Crystal, Symmetry, Case, Theory, Remark, Result
Li₂ZnSiTe₄, "I4̄, no. 82", -, r²SCAN, -, lowest zone-centre optic mode frequency (negative when imaginary) 47.65 1/cm
Cd3SiO, Imma, -, HSE06, doubtful: it includes the strain energy of another functional's geometry, ΔH_f -0.07 eV atom⁻¹
thallium(I) nitrite, "P3₁21, no. 152", (0001) in-plane biaxial strain of -2.4%, HSE06, -, perpendicular strain ε_⊥ along the (0001) normal 2.823 %
Cu₂AuSn, "Cmmm, no. 65", at the lattice parameters of Cu₂InSn, PBEsol, -, D(E) averaged from about 0.2 eV below to about 0.2 eV above E_F 0.338 states/eV per atom
FeC₄N₆, "P4₂/mnm, no. 136", -, PET-OMat-S+D3(BJ) (machine-learned potential), -, volume per atom 13.2 A^3/atom
K2Au2TiSe4, C222, -, HSE06, -, calculated band gap E_g 1.58 eV
Ga2Al2B3As7, R3m, at 5 GPa, PBEsol, -, volume per atom 17.8 A^3/atom
Ca₂YO₃, "P3̄m1, no. 164", -, HISS, -, elastic constant C33 253.6 GPa; elastic constant C44 98.30 GPa; Hill-averaged Poisson ratio 0.224; polycrystalline P-wave velocity 7.669 km s⁻¹; v_t (polycrystal) 4.571 km s⁻¹; Debye characteristic temperature from elastic data 631.1 K